{"formula": "TiMoPt₂", "sg": "#11", "xc": "r2SCAN", "ρ_calc [g/cc]": 14.45, "energy above the convex hull of competing phases [meV/atom]": 129, "atomisation energy per atom [eV atom⁻¹]": 6.03, "density of states at the Fermi level [per eV per atom]": 0.51}
{"formula": "ScCo₂", "sg": "#227", "case": "no spin", "xc": "r2SCAN", "ρ_calc [g/cc]": 6.94, "atomisation energy per atom [eV atom⁻¹]": 4.62, "density of states at the Fermi level [per eV per atom]": 0.97}
{"formula": "Zr2TiN", "sg": "Immm", "xc": "r2SCAN", "ρ_calc [g/cc]": 5.99, "energy above the convex hull of competing phases [meV/atom]": 31, "atomisation energy per atom [eV atom⁻¹]": 6.25, "density of states at the Fermi level [per eV per atom]": 0.60}
{"formula": "VSiO₃", "sg": "#148", "xc": "r²SCAN+U", "ρ_calc [g/cc]": 4.61, "energy above the convex hull of competing phases [meV/atom]": 110}
{"formula": "Y2FeS4", "sg": "Cm", "xc": "r²SCAN+rVV10", "ρ_calc [g/cc]": 4.06, "energy above the convex hull of competing phases [meV/atom]": 75, "atomisation energy per atom [eV atom⁻¹]": 5.51}
{"formula": "SrAg₂F₄", "sg": "#166", "xc": "r²SCAN+rVV10", "ρ_calc [g/cc]": 5.45, "energy above the convex hull of competing phases [meV/atom]": 74, "atomisation energy per atom [eV atom⁻¹]": 4.11}
{"formula": "K₄Ti₅(CN₂)₁₀", "sg": "#12", "xc": "r2SCAN", "ρ_calc [g/cc]": 2.63, "atomisation energy per atom [eV atom⁻¹]": 5.58, "density of states at the Fermi level [per eV per atom]": 0.262}
{"formula": "Pd5Ag2Si3", "sg": "P1", "xc": "r2SCAN", "ρ_calc [g/cc]": 9.28, "energy above the convex hull of competing phases [meV/atom]": 36, "atomisation energy per atom [eV atom⁻¹]": 4.50, "density of states at the Fermi level [per eV per atom]": 0.18}
{"formula": "HfNbCu2", "sg": "Pccm", "xc": "r2SCAN", "ρ_calc [g/cc]": 10.56, "energy above the convex hull of competing phases [meV/atom]": 47, "atomisation energy per atom [eV atom⁻¹]": 5.23, "density of states at the Fermi level [per eV per atom]": 0.59}
{"formula": "LaNiInRuO₆", "sg": "#77", "xc": "r²SCAN+U", "ρ_calc [g/cc]": 7.21, "energy above the convex hull of competing phases [meV/atom]": 35}
{"formula": "BiNi₂AlO₆", "sg": "#29", "xc": "r²SCAN+U+rVV10", "ρ_calc [g/cc]": 7.33}
{"formula": "NiCo₂S₄", "sg": "#227", "xc": "r2SCAN", "ρ_calc [g/cc]": 5.04, "energy above the convex hull of competing phases [meV/atom]": -2, "atomisation energy per atom [eV atom⁻¹]": 4.24, "density of states at the Fermi level [per eV per atom]": 0.42}
{"formula": "AgTiVO₅", "sg": "#12", "xc": "r2SCAN", "ρ_calc [g/cc]": 4.87, "energy above the convex hull of competing phases [meV/atom]": 38, "atomisation energy per atom [eV atom⁻¹]": 5.67}
{"formula": "Au₃SbSe₄", "sg": "#15", "xc": "r²SCAN+rVV10", "ρ_calc [g/cc]": 8.64, "energy above the convex hull of competing phases [meV/atom]": 34, "atomisation energy per atom [eV atom⁻¹]": 3.24}
{"formula": "Cr2W2O9", "sg": "R-3c", "xc": "r2SCAN", "ρ_calc [g/cc]": 7.48, "energy above the convex hull of competing phases [meV/atom]": 36, "atomisation energy per atom [eV atom⁻¹]": 6.06}
{"formula": "HfGeO₄", "sg": "#88", "xc": "r2SCAN", "ρ_calc [g/cc]": 8.44, "energy above the convex hull of competing phases [meV/atom]": -18, "atomisation energy per atom [eV atom⁻¹]": 6.43}